| Crystal | Symmetry | Theory | ρ(300 K) for 8 nm × 8 nm wire from r2SCAN [uOhm cm] |
|---|---|---|---|
| Al2 Sr1 Zn2 | I4/mmm | r2SCAN | 23.6 |
| Cu1 H1 Li1 Pd2 | P4/mmm | r2SCAN | 26.8 |
| Ca1 Cu1 Rh1 Zn3 | P-6m2 | r2SCAN | 17.7 |
| Zr3Cu | P4/mmm | r2SCAN | 54.9 |
| H6 Tc1 Y2 | Fm-3m | r2SCAN | 167.4 |
| Ir1 Te2 | C2/m | r2SCAN | 62.3 |
| Al1 Li2 Zn1 | F-43m | r2SCAN | 17.7 |
| As2 Ti3 Zr1 | I4/mmm | r2SCAN | 36.7 |
| YThSb2 | R-3m | r2SCAN | 45.3 |
| H3 Sc1 Ti1 | R3m | r2SCAN | 46.9 |
| CaNi2Zn3 | P6/mmm | r2SCAN | 13.2 |
| L12 TiPd3 | - | r2SCAN | 53.5 |
| L12 YAl3 | - | r2SCAN | 29.5 |
| As3 Ca1 Th2 | Immm | r2SCAN | 44.5 |
| Al1 La1 Si2 | P-3m1 | r2SCAN | 35.1 |
| Au1 Li2 Pd1 | Fm-3m | r2SCAN | 14.9 |
| Ca1 Pd3 | Pm-3m | r2SCAN | 30.1 |
| ScTi2B4C | R-3m | r2SCAN | 25.5 |
| Hf1 Ir1 Os1 Sc1 | F-43m | r2SCAN | 69.4 |
| blue gold (AuIn2) | - | r2SCAN | 19.5 |
| Mo2 Sc1 | Fd-3m | r2SCAN | 32.7 |
| Mg2Rh | I4/mmm | r2SCAN | 17.5 |
| Nb1 O3 Ra1 | Pm-3m | r2SCAN | 23.1 |
| Ge1 Nb1 Zr1 | I4/mmm | r2SCAN | 33.5 |
| In2 Mg2 Sr1 | I4/mmm | r2SCAN | 34.5 |
| Cd1 Hg1 Mg1 Y1 | F-43m | r2SCAN | 23.3 |
| Ni2 Y1 Zn3 | P6/mmm | r2SCAN | 14.6 |
| H3 Li2 Pt1 | Immm | r2SCAN | 7.6 |
| In2 Mg3 N1 | P-3m1 | r2SCAN | 25.7 |
| LaMg2Sb2 | P-3m1 | r2SCAN | 59.4 |
| Th2AsS | P4/mmm | r2SCAN | 31.3 |
| ScCo2Si2 | I4/mmm | r2SCAN | 19.3 |